{"formula": "Y3IrPt2Sn3", "sg": "P-62m", "xc": "r²SCAN", "λ at the reflectance dip [nm]": 460, "reflectivity at the bottom of the spectral dip [%]": 43}
{"formula": "Co1 Ga5 Tb1", "sg": "P4/mmm", "xc": "r²SCAN", "λ at the reflectance dip [nm]": 620, "reflectivity at the bottom of the spectral dip [%]": 51}
{"formula": "C1 S1 Ti1 Zr1", "sg": "P-6m2", "xc": "r²SCAN", "λ at the reflectance dip [nm]": 440, "reflectivity at the bottom of the spectral dip [%]": 32}
{"formula": "Au1 Ba2 In2", "sg": "C2/m", "xc": "r²SCAN", "λ at the reflectance dip [nm]": 560, "reflectivity at the bottom of the spectral dip [%]": 42}
{"formula": "Pd1 Ru2 Zr3", "sg": "P4/mmm", "xc": "r²SCAN", "λ at the reflectance dip [nm]": 400, "reflectivity at the bottom of the spectral dip [%]": 43}
{"formula": "Mo1 Ni2 Pd1", "sg": "Pmmm", "xc": "r²SCAN", "λ at the reflectance dip [nm]": 640, "reflectivity at the bottom of the spectral dip [%]": 63}
{"formula": "Sr2PdZnAl6", "sg": "R-3", "xc": "r²SCAN", "λ at the reflectance dip [nm]": 500, "reflectivity at the bottom of the spectral dip [%]": 58}
{"formula": "Ag1 Cu1 Mg1 Zn1", "sg": "F-43m", "xc": "r²SCAN", "λ at the reflectance dip [nm]": 530, "reflectivity at the bottom of the spectral dip [%]": 35}
{"formula": "Ag2SbTe", "sg": "Amm2", "xc": "r²SCAN", "λ at the reflectance dip [nm]": 550, "reflectivity at the bottom of the spectral dip [%]": 49}
{"formula": "Ge1 Hf1 Pd6", "sg": "Cmmm", "xc": "r²SCAN", "λ at the reflectance dip [nm]": 550, "reflectivity at the bottom of the spectral dip [%]": 56}
{"formula": "Ca1 In2 Mg1", "sg": "P4/mmm", "xc": "r²SCAN", "λ at the reflectance dip [nm]": 510, "reflectivity at the bottom of the spectral dip [%]": 53}
{"formula": "RhTi2S4", "sg": "C2/m", "xc": "r²SCAN", "λ at the reflectance dip [nm]": 480, "reflectivity at the bottom of the spectral dip [%]": 32}
{"formula": "Sr2Ga2Sn3", "sg": "Cmcm", "xc": "r²SCAN", "λ at the reflectance dip [nm]": 450, "reflectivity at the bottom of the spectral dip [%]": 53}
{"formula": "Ca1 Cu2 Sb2", "sg": "P4/nmm", "xc": "r²SCAN", "λ at the reflectance dip [nm]": 680, "reflectivity at the bottom of the spectral dip [%]": 32}
{"formula": "Ga3 La1 Zn1", "sg": "I4mm", "xc": "r²SCAN", "λ at the reflectance dip [nm]": 480, "reflectivity at the bottom of the spectral dip [%]": 58}
{"formula": "Y2RuIr", "sg": "Fm-3m", "xc": "r²SCAN", "λ at the reflectance dip [nm]": 430, "reflectivity at the bottom of the spectral dip [%]": 33}
{"formula": "Ir2 Mg1 Zr1", "sg": "Fm-3m", "xc": "r²SCAN", "λ at the reflectance dip [nm]": 560, "reflectivity at the bottom of the spectral dip [%]": 35}
{"formula": "CrMn2Rh", "sg": "P4/mmm", "xc": "r²SCAN", "λ at the reflectance dip [nm]": 480, "reflectivity at the bottom of the spectral dip [%]": 45}
{"formula": "ZrAsP", "sg": "Pnma", "xc": "r²SCAN", "λ at the reflectance dip [nm]": 740, "reflectivity at the bottom of the spectral dip [%]": 48}
{"formula": "Cs3RbTl2F9", "sg": "P-3m1", "xc": "r²SCAN", "λ at the reflectance dip [nm]": 500, "reflectivity at the bottom of the spectral dip [%]": 2}
{"formula": "Sc3Zr3RhTe2", "sg": "P-62m", "xc": "r²SCAN", "λ at the reflectance dip [nm]": 480, "reflectivity at the bottom of the spectral dip [%]": 40}
{"formula": "Fr1 Ir1 O3", "sg": "P63/mmc", "xc": "r²SCAN", "λ at the reflectance dip [nm]": 390, "reflectivity at the bottom of the spectral dip [%]": 5}
{"formula": "N1 Pt1 Ti3", "sg": "I4/mcm", "xc": "r²SCAN", "λ at the reflectance dip [nm]": 510, "reflectivity at the bottom of the spectral dip [%]": 45}
{"formula": "YPdSn", "sg": "P-62m", "xc": "r²SCAN", "λ at the reflectance dip [nm]": 480, "reflectivity at the bottom of the spectral dip [%]": 42}